Computed values

Within harmonic transition-state theory on RPBE//rev-vdW-DF2, the reaction MoO(OH)I2* + H* → MoOI2* + H2O* on the Mo(110) surface (remark: only an estimate, as no saddle converged; further bonds break past the saddle) is found to have a log10(k_f/s⁻¹) at 200 °C, per site at unit coverages of -0.1, a log10(k_f/s⁻¹) at 300 °C, per site at unit coverages of 2.3, a log10(k_f/s⁻¹) at 400 °C, per site at unit coverages of 3.9 and a log₁₀(k_−1/s⁻¹), reverse step, per site with θ = 1 for each reacting adsorbate, T = 300 °C of 9.5.
Within harmonic transition-state theory on rev-vdW-DF2, the reaction Rh(cod)* → Rh(cyclo[CH2CH2CHCHCH2CHCHCH])* + H* on Rh(211) (cod: 1,5-cyclooctadiene) (remark: this method missed its lab check on barriers) is found to have a log10 of the forward rate coefficient in s⁻¹ at 200 °C of 8.2, a log10 of the forward rate coefficient in s⁻¹ at 300 °C of 8.9, a log10 of the forward rate coefficient in s⁻¹ at 400 °C of 9.4 and a log₁₀(k_−1/s⁻¹), reverse step, per site with θ = 1 for each reacting adsorbate, T = 300 °C of 6.1.